DFT results

When Va<sub>Ni</sub><sup>0</sup> in orthorhombic Ba<sub>4</sub>Ni [Fdd2] (supercell of 30 atoms) is calculated with DFT-r2SCAN, the mean density of states in a window of roughly ±0.4 eV centred on E<sub>F</sub> is 1.035 states/eV per atom.
We ran BLYP on triclinic Ba<sub>4</sub>Sn<sub>2</sub>Bi<sub>5</sub> [P-1] and found that its mean density of states in a window of roughly ±0.4 eV centred on E<sub>F</sub> is 0.476 states/eV per atom.
We ran DFT-HSE06 on orthorhombic ordered Al<sub>0.75</sub>Ga<sub>0.25</sub>B<sub>2</sub> [Fmmm] and found that its mean density of states in a window of roughly ±0.4 eV centred on E<sub>F</sub> is 0.112 states/eV per atom.
When Va<sub>Nb</sub><sup>0</sup> (next to 4 C and 2 N) in monoclinic Hf<sub>4</sub>Nb<sub>2</sub>C<sub>3</sub>N<sub>3</sub> [P2/m] (supercell of 24 atoms) is calculated with DFT (LDA), the mean density of states in a window of roughly ±0.4 eV centred on E<sub>F</sub> is 0.222 states/eV per atom.
When rhombohedral Mg<sub>5</sub>Y [R32] is calculated with LAK, the mean density of states in a window of roughly ±0.4 eV centred on E<sub>F</sub> is 0.531 states/eV per atom.
When Va<sub>Fe</sub><sup>0</sup> in tetragonal Sr<sub>2</sub>Fe<sub>2</sub>OSe<sub>2</sub>F<sub>2</sub> [I4/mmm] (supercell of 36 atoms) is calculated with DFT-HSE06, the mean density of states in a window of roughly ±0.4 eV centred on E<sub>F</sub> is 0.004 states/eV per atom, the cell spin magnetic moment is 30 μ_B and the maximum atom-resolved spin moment is 3.906 μ_B.
We ran DFT-HSE06 on Mg<sub>i</sub><sup>0</sup> in tetragonal Mg<sub>2</sub>YSnN [P4/mmm] (supercell of 30 atoms) and found that its mean density of states in a window of roughly ±0.4 eV centred on E<sub>F</sub> is 0.183 states/eV per atom.
We ran DFT-PBEsol on Va<sub>W</sub><sup>0</sup> in monoclinic WMo<sub>5</sub>C<sub>3</sub> [Cm] (supercell of 36 atoms) and found that its mean density of states in a window of roughly ±0.4 eV centred on E<sub>F</sub> is 0.490 states/eV per atom.
We ran HISS on W substituting for Mo in ZrMo2B4 [C2/m] (1 in 10) and found that its mean density of states in a window of roughly ±0.4 eV centred on E<sub>F</sub> is 0.249 states/eV per atom.
We ran rev-vdW-DF2 on trigonal SnPt<sub>4</sub>Se<sub>10</sub> [P-3m1] and found that its mean density of states in a window of roughly ±0.4 eV centred on E<sub>F</sub> is 0.206 states/eV per atom.
When Va<sub>O</sub><sup>0</sup> in rutile-type RuO<sub>2</sub> (supercell of 24 atoms) is calculated with DFT-r2SCAN, the mean density of states in a window of roughly ±0.4 eV centred on E<sub>F</sub> is 0.627 states/eV per atom.
When cubic Ti<sub>3</sub>Bi [Pm-3n] is calculated with SG4, the mean density of states in a window of roughly ±0.4 eV centred on E<sub>F</sub> is 1.523 states/eV per atom.
When orthorhombic LaPdZn<sub>2</sub>Si [Imm2] is calculated with DFT-HSE06, the mean density of states in a window of roughly ±0.4 eV centred on E<sub>F</sub> is 0.389 states/eV per atom.
When orthorhombic Mg<sub>3</sub>Zr<sub>2</sub>Ga<sub>3</sub> [Pmmm] is calculated with DFT-r2SCAN, the mean density of states in a window of roughly ±0.4 eV centred on E<sub>F</sub> is 0.329 states/eV per atom.
When orthorhombic NiSi [Pmmn] is calculated with AM05, the mean density of states in a window of roughly ±0.4 eV centred on E<sub>F</sub> is 0.277 states/eV per atom.
When In<sub>Sn</sub> in ζ-Cu<sub>10</sub>Sn<sub>3</sub> [P6<sub>3</sub>/m] (1 out of 6) is calculated with DFT-r2SCAN (remark: doubtful), the mean density of states in a window of roughly ±0.4 eV centred on E<sub>F</sub> is 0.214 states/eV per atom.
We ran rev-vdW-DF2 on tetragonal SrPdRhGe<sub>2</sub> [P4/nmm] and found that its mean density of states in a window of roughly ±0.4 eV centred on E<sub>F</sub> is 0.447 states/eV per atom.
We ran DFT-PBEsol on N<sub>C</sub> (6-fold site) in orthorhombic Cr<sub>3</sub>C<sub>2</sub> [Cmcm] (1 out of 12) and found that its mean density of states in a window of roughly ±0.4 eV centred on E<sub>F</sub> is 0.758 states/eV per atom.
We ran r2SCAN+SOC on Zr<sub>Sc</sub> in rhombohedral Sc<sub>2</sub>Hf<sub>2</sub>Co<sub>3</sub> [R-3m] (1 out of 8) and found that its mean density of states in a window of roughly ±0.4 eV centred on E<sub>F</sub> is 0.524 states/eV per atom.
When triclinic ordered Mg<sub>4.5</sub>Cd<sub>0.5</sub>Au<sub>3</sub> [P1] (intermediate pair) is calculated with DFT-PBEsol (remark: doubtful), the mean density of states in a window of roughly ±0.4 eV centred on E<sub>F</sub> is 0.320 states/eV per atom and the E<sub>int</sub> of the pair (< 0 for attraction) is 0.120 eV.
When Sb<sub>Sn</sub> in cubic K<sub>2</sub>TaSnO<sub>6</sub> [Fm-3m] (1 out of 4) is calculated with DFT-r2SCAN, the mean density of states in a window of roughly ±0.4 eV centred on E<sub>F</sub> is 0.420 states/eV per atom.
We ran DFT-PBEsol on orthorhombic Ti<sub>3</sub>Ir<sub>2</sub>PdZnIn<sub>2</sub> [Amm2] and found that its mean density of states in a window of roughly ±0.4 eV centred on E<sub>F</sub> is 0.640 states/eV per atom.
We ran optB88-vdW on rhombohedral PdAu<sub>12</sub>In<sub>6</sub> [R-3] and found that its mean density of states in a window of roughly ±0.4 eV centred on E<sub>F</sub> is 0.297 states/eV per atom.
We ran BLYP on orthorhombic RuWNiCuAl<sub>4</sub> [Fmm2] and found that its mean density of states in a window of roughly ±0.4 eV centred on E<sub>F</sub> is 0.354 states/eV per atom.
When a neutral Li interstitial in SrPdPO5 [C2/c] (32-atom cell) is calculated with DFT (LDA), the mean density of states in a window of roughly ±0.4 eV centred on E<sub>F</sub> is 0.220 states/eV per atom.
When P substituting for Se (next to 3 Cu and 1 Ge) in orthorhombic Cu2GeSe3 [Imm2] (1 in 15) is calculated with DFT-HSE06, the mean density of states in a window of roughly ±0.4 eV centred on E<sub>F</sub> is 0.122 states/eV per atom.
When a neutral Te vacancy in TaW3Se6Te2 [P-6m2] (36-atom cell) is calculated with TM, the mean density of states in a window of roughly ±0.4 eV centred on E<sub>F</sub> is 0.230 states/eV per atom.
When Sc substituting for Au in δ-AuSn [P63/mmc] (1 in 16) is calculated with DFT-HSE06, the mean density of states in a window of roughly ±0.4 eV centred on E<sub>F</sub> is 0.326 states/eV per atom.
When Pt substituting for Ni (6-fold site) in Ni2AuSe3 [P-3m1] (1 in 12) is calculated with r2SCAN+rVV10, the mean density of states in a window of roughly ±0.4 eV centred on E<sub>F</sub> is 0.321 states/eV per atom.
When Tl<sub>Al</sub> in tetragonal ScFe<sub>2</sub>Al<sub>4</sub> [I4/mmm] (1 out of 16) is calculated with DFT-PBEsol, the mean density of states in a window of roughly ±0.4 eV centred on E<sub>F</sub> is 0.623 states/eV per atom, the spin polarization around the Fermi energy is -8.00 %, the cell spin magnetic moment is 12.36 μ_B and the maximum atom-resolved spin moment is 1.657 μ_B.
When O substituting for P (site 1 of 2) in MgPtP [Pmc21] (1 in 8) is calculated with DFT-HSE06, the mean density of states in a window of roughly ±0.4 eV centred on E<sub>F</sub> is 0.219 states/eV per atom.
When Ta<sub>Ti</sub> (site 2 of 2) in hexagonal Ti<sub>4</sub>GaC<sub>2</sub>As [P-6m2] (1 out of 16) is calculated with DFT-r2SCAN, the mean density of states in a window of roughly ±0.4 eV centred on E<sub>F</sub> is 0.453 states/eV per atom.